DFT results

Within HSE06, Cl on O's site next to Y on Zr's site in monoclinic ZrO2 in P21/c (in its lowest form at each charge) (remark: the supercell may bias an open shell's anisotropy; unreliable, as a carrier is only weakly bound; not checked against measurements) is found to have a lowest principal value of the elastic dipole (positive if it expands the crystal) (charge -1, Fermi level at the valence band top) of 6.5 eV, a middle principal value of the elastic dipole (positive if it expands the crystal) (charge -1, Fermi level at the valence band top) of 17.3 eV and a highest principal value of the elastic dipole (positive if it expands the crystal) (charge -1, Fermi level at the valence band top) of 28.6 eV.
A free-standing 0.64 nm thick (110) film of Nb3Al in Pm-3n (7 atomic layers, both faces Nb-terminated and cut 0.92 Å above the next Al layer) was studied in PBEsol + non-self-consistent spin-orbit coupling on rescaled r2SCAN geometries, where its density of states at the Fermi level equals 0.888 states/(eV atom).
An In atom (neighbours O at 2.06, 2.09, 2.13, 2.16 and 2.23 Å; nearest metal In at 3.20 Å; 2.72 Å from the defect) at interstitial H (charge +1; as a hydroxyl; nearest metals In at 2.7 Å, In at 2.7 Å, In at 2.7 Å, In at 3.2 Å and In at 3.2 Å) in a-InGaZnO (In:Ga:Zn = 10:1:1) was studied in r²SCAN (remark: not checked against measurements; a learned potential made the glass; the structure isn't a minimum in HSE06; without the cell's charged background, about 0.2 eV higher per unit of positive charge; with the core hole its sign may differ), where its initial-state In 1s binding-energy shift (relative to its element's mean in the defect-free film) equals 0.28 eV and its initial-state In 1s binding-energy shift (relative to the same atom without the defect) equals 0.44 eV.
Within r²SCAN, the (Hᵢ–N_O) defect complex in rhombohedral lanthanum aluminate (charge 0, C1 symmetry, local vibrational mode: the highest of 2, mainly a stretch of N-H) is found to have a share of the mode's kinetic energy (on the defect's H) of 0.94, a share of the mode's kinetic energy (on the defect's N) of 0.06 and an angle of the motion from the c axis (for the defect's H) of 51 degrees.
Within DD-r2SCAN, the (Hᵢ–v_O) defect complex in ordered Hf₀.₅Zr₀.₅O₂ in Pc (O site, 1 Hf + 2 Zr neighbours at a mean 2.11 Å, net moment 1 μB at charge -2 and 0 μB at charge -3) (remark: such values missed their lab check) is found to have a vertical photoionization energy (electron release from charge -3) of 1.52 eV.
An N atom (in H3N2; bonded to 2 H and N, and to W of the surface) of the adsorbed product of the step N2H4 → NHNH2* + H* (N2H4 dissociates at a bond to H) on bare W(110) slab (θ = 0.88 nm⁻²) was studied in r2SCAN+rVV10 (remark: the product may have lower forms), where its bond length N-H equals 1.02 Å, its bond length N-N equals 1.46 Å, its bond length N-W (to the surface) equals 2.26 Å and its height above the adsorbate-free surface's top heavy atom equals 2.1 Å.
Within rev-vdW-DF2, the reaction AlH₃Cl* + NiCl* → AlH₂Cl* + NiHCl* on the Al-terminated Ni₂Al₃(101̄1) surface (remark: this method puts whole depositions too far uphill) is found to have a reaction energy (each species adsorbed separately) of -0.05 eV.
Within r²SCAN, an O atom (bonded to 1 In and 2 Ga at 1.87 to 2.37 Å) in a-In-Ga-O (cation ratio In:Ga = 2:1) (defect-free, melt-quenched sample 5) (remark: such values missed their lab check; a learned potential made the glass) is found to have a quadrupole coupling C_Q of ¹⁷O of 5.92 MHz and a field-gradient asymmetry η of 0.65.
Within r2SCAN+rVV10, Pd_2 supported on β-Si₃N₄ (101̄0) with 4.5 NH₂ per nm² and 4.5 NH per nm² (most stable cluster geometry obtained, surface reaction not included) (remark: this method missed its lab check; may include a change of the surface itself) is found to have a binding energy per atom against isolated adatoms (positive if bound) of 0.25 eV and an energy to detach one atom as an isolated adatom of 0.51 eV.
Within r²SCAN, an In atom (bonded to 5 O; 3.83 Å from the defect) at interstitial H (charge -1; as a hydroxyl; nearest metals Zn at 2.6 Å, In at 2.6 Å, Ga at 2.6 Å, Zn at 2.6 Å and Ga at 2.7 Å) in a-InGaZnO (In:Ga:Zn = 5:1:3) (remark: such values missed their lab check, which had only other elements; a learned potential made the glass; it may ionize in a larger cell; metals trap two of the electrons, and in HSE06 such forms are almost never as stable as charge +1; includes a lasting rearrangement of the glass) is found to have a quadrupole coupling C_Q of ¹¹⁵In of 257 MHz and a field-gradient asymmetry η of 0.18.
The (Fᵢ–Ge_Ga) defect complex in wurtzite gallium nitride (charge +1, spin 1/2, about C1 symmetry, nucleus: N with 4 Ga at 1.94 to 1.97 Å, 2.74 Å from the atom with the most spin) was studied in HSE06 (remark: this charge is never the stable one), where its principal ¹⁴N hyperfine value (smallest in size) equals 9.82 MHz, its principal ¹⁴N hyperfine value (middle in size) equals 9.94 MHz, its principal ¹⁴N hyperfine value (largest in size) equals 22.5 MHz and its core-polarization part of the isotropic ¹⁴N hyperfine coupling equals -4.02 MHz.
the Si₂Cl₆* → 2 SiCl₃* reaction on silicon-terminated Mo₃Si(110) carrying a 3.0 nm⁻² PF₃ precoverage (A = 1.35 nm²) was studied in optB88-vdW//rev-vdW-DF2 (remark: the same calculation in rev-vdW-DF2 missed its lab check on clean surfaces' barriers; the layer rearranges into a higher form than its reference, and a lower one may exist; only an estimate, as no saddle converged; it binds differently on the clean surface; the clean surface's value is doubtful), where its energy of the transition state less that on the clean surface, both relative to the gas equals 0.32 eV.
the ligand redistribution SiF₄(g) + SiH₂Cl₂(g) → SiHF₃(g) + SiHCl₂F(g) was studied in PW6B95-D3(BJ)//ωB97X-D3(BJ) (remark: not checked against measurements), where its reaction enthalpy at 298 K equals -0.9 kJ/mol.
The (Ti_Al–O_N) defect complex in wurtzite aluminum nitride (charge-state-specific ground-state geometry) was studied in HSE06 (remark: not checked against measurements), where its transition level above valence band (+1/0) equals 4.04 eV, its pressure coefficient of the transition level's height above the valence band (+1/0) equals 12 meV/GPa and its pressure coefficient of the transition level's depth below the conduction band (+1/0) equals 31 meV/GPa.
Within LAK on r2SCAN geometries, an O atom (bonded to 4 Zn; 2.91 Å from the defect) at interstitial H (charge -1; as H on metal; nearest metals Zn at 1.7 Å, Zn at 1.8 Å, Zn at 2.3 Å, Zn at 2.4 Å and Zn at 2.7 Å) in amorphous Ga-Zn oxide (Ga:Zn = 1:1) (remark: such values missed their lab check; a learned potential made the glass; usually not the lowest form at this charge; includes a lasting rearrangement of the glass) is found to have a quadrupole coupling C_Q of ¹⁷O of 1.90 MHz.
Within r²SCAN, a Zn atom (bonded to 4 O at 1.92 to 2.11 Å) in a-In-Zn-O (cation ratio In:Zn = 1:1) (defect-free, melt-quenched sample 7) (remark: such values missed their lab check; a learned potential made the glass) is found to have a quadrupole coupling C_Q of ⁶⁷Zn of 24.7 MHz and a field-gradient asymmetry η of 0.80.
Within LAK + Landauer transport, Mo at the Σ = 9 (221)[11̄0] symmetric tilt grain boundary in fcc Rh (substitutional at Rh site, 2.31 solute atoms/nm²) (remark: the same calculation in r2SCAN missed its lab check on pure metals' clean boundaries; may not be converged) is found to have a specific resistance added to the clean boundary's of 0.1 fΩ m², a specific resistance of 0.497 fΩ m², a mean electron reflection probability of 53.1 % and a Landauer conductance per area of 1.068 ×10¹⁵ S/m².
Within HSE06, Ga on Si's site next to interstitial H in α-quartz SiO2 in P3221 (in its lowest form at each charge) (remark: not checked against measurements) is found to have a relaxation volume (charge +1, Fermi level at the valence band top) of 9.0 Å³ and a relaxation volume (charge +1, Fermi level at the conduction band bottom) of 25.8 Å³.
The reaction Pb (adatom) + Si (top layer) → Pb (top layer) + Si (adatom) (an adatom's exchange into the top layer) on clean Si₀.₇₅Ge₀.₂₅(001)-(2×1) surface of a layer commensurate with the silicon lattice (−1.0% in-plane strain) (surface supercell of 2.36 nm²) was studied in r2SCAN+rVV10 (remark: not checked against measurements; a structure isn't fully relaxed; one random arrangement of the alloy), where its activation barrier equals 1.37 eV and its reverse barrier equals 1.02 eV.
Within optB88-vdW//rev-vdW-DF2, the reaction Ti(N(CH3)2)3(Cp)* → Ti(N(CH3)2)3* + (Cp)* on Si/Ti-terminated C54-TiSi2(131) (axes a < b < c) (remark: the same calculation in rev-vdW-DF2 missed its lab check) is found to have an energy of the transition state relative to the gas-phase reactant of -1.99 eV.
Within PBEsol on rescaled r2SCAN geometries, an unsupported Ø 1.59 nm nanowire with [0001] axial orientation, made of tungsten carbide in P6̄m2 (modeled as a periodic W₂₇C₂₇ cell of 54 atoms) (remark: functionals differ widely on its moments) is found to have a density of states at the Fermi level of 0.688 states/(eV atom).
Liᵢ diffusion in niobium in Im3̄m was studied in RPBE on r2SCAN geometries (remark: not checked against measurements; too small to resolve in some methods; activation energies built on it missed their lab check), where its migration barrier (in all three dimensions) equals 0.01 eV.
W on Hf's site near the interface of amorphous HfO2 on amorphous SiO2 (0.3 Å into the amorphous HfO2 from interface 2, at a site bonded to 7 O) was studied in HSE06 (remark: one site in one model), where its net spin moment (charge state +2) equals 0.00 μB, its length of the W atom's shortest bond, to O (charge state +2) equals 1.817 Å and its intrinsic atomic orbital (IAO) charge of the W atom (charge state +2) equals 2.08 e.
transfer of a (CH₃)₃CN ligand from adsorbed Mo((CH₃)₃CN)2(N(CH₃)₂)2 to the Mo(110) surface, giving Mo((CH₃)₃CN)(N(CH₃)₂)2* + (CH₃)₃CN*, with 14.3 Zn atoms per nm² already adsorbed (A = 1.75 nm²) was studied in RPBE//rev-vdW-DF2, where its energy of the transition state relative to the gas-phase reactant equals 4.14 eV.
An O atom (bonded to 2 Ga and 2 Zn; 2.61 Å from the defect) at an O vacancy holding one H (charge -1; as H on metal; the missing O was bonded to 2 Ga and 2 Zn; nearest metals Zn at 1.6 Å, Ga at 1.8 Å, Ga at 2.1 Å, Zn at 2.2 Å and Ga at 3.2 Å) in amorphous Ga-Zn oxide (Ga:Zn = 5:1) was studied in LAK on r2SCAN geometries (remark: such values missed their lab check; a learned potential made the glass; metals trap two of the electrons), where its quadrupole coupling C_Q of ¹⁷O equals 3.56 MHz.
Within transition-state theory on RPBE with PBEsol's prefactor, a single Fe adatom at a B step (with a triangular microfacet) of Pd(111) (remark: the same calculation in r2SCAN+rVV10 missed its lab check on barriers; the adatom is metastable, as it's lower once it enters or rearranges the surface; the slab's magnetism may be an artefact) is found to have a rate per path of hopping on the terrace (25 °C) of 3e+10 s⁻¹ and a rate per path of hopping on the terrace (100 °C) of 7.6e+10 s⁻¹.
Within r2SCAN+rVV10//rev-vdW-DF2, the reaction Pt(MeCp)(CH3)3* + H* → Pt(CH3)3* + MeCpH* on Pt(111) (MeCpH: 1-methylcyclopentadiene) (remark: this method puts whole depositions too far uphill) is found to have a reaction energy (each species adsorbed separately) of -2.27 eV.
An O atom (bonded to 1 In, 1 Ga and 1 Zn; 4.00 Å from the defect) at an O vacancy holding two H (charge 0; as two H on metals; the missing O was bonded to 1 Ga and 3 Zn; nearest metals Ga at 1.6 Å, Zn at 2.1 Å, Zn at 2.2 Å, Zn at 2.7 Å and Zn at 3.4 Å) in a-InGaZnO (In:Ga:Zn = 1:3:6) was studied in LAK on r2SCAN geometries (remark: such values missed their lab check; a learned potential made the glass), where its quadrupole coupling C_Q of ¹⁷O equals 3.78 MHz.
The recoil ejection of CuN from the surface of copper (111) (clean starting surface, added nitrogen coverage 4.6 nm⁻²) (CuN kicked as a unit along the outward surface normal, shared ligands included, bound by 8 Cu-Cu, 1 Cu-N and 3 N-Cu bonds, Cu 0.27 Å below the topmost atom, 0.66 nm² supercell, T = 0 K) was studied in r2SCAN molecular dynamics (remark: not checked against measurements), where its outward kinetic energy left to the Cu once it has escaped (estimated after a recoil of 8.228 eV) equals 0.51 eV and its outward kinetic energy left to the Cu once it has escaped (estimated after a recoil of 10.22 eV) equals 2.52 eV.
The recoil ejection of Br from the surface of initially bare amorphous HfO2, then modified (added HBr: 0.8 per nm²) (kick along the outward normal to the Br atom, which has 1 Br-Hf bond to the surface and is outermost, 1.19 nm² cell at 0 K) was studied in r²SCAN (remark: a learned potential made the glass), where its length of its Br-Hf bond to the surface (before the kick) equals 2.55 Å, its Bader charge of the kicked Br (before the kick) equals -0.64 e and its mean Bader charge of the Hf bonded to it (before the kick) equals 2.56 e.
Rh_Cd in ordered Mg₀.₇₅Cd₀.₂₅Te in P4̄3m (alloy with an ordered atomic arrangement) was studied in r2SCAN+rVV10 with HSE06 band edges (remark: such peaks were too low in GaN), where its emission peak if radiative (hole capture at charge -1) equals 1.62 eV.
Within rev-vdW-DF2, the band of the antisymmetric Si-C stretch of CH3 bonded to Si (mixed with the rock of CH3 bonded to Si; one mode per cell) at the reacting site after the step SiMe3(NMe2) → SiMe3* + NMe2* on bare β-Ga2O3(010) (1.4 nm² cell) (remark: the product may have lower forms) is found to have a mean length of the stretching bonds of 1.878 Å.